Calculated properties

* tetragonal TiHfSiGeO8 in I-4m2, No. 119: HSEsol (remark: doubtful: it includes the strain energy of another functional's geometry) ΔH_mix relative to HfTiSi2O8 (I-4m2) and HfTiGe2O8 (I-4m2) -4.968 meV per atom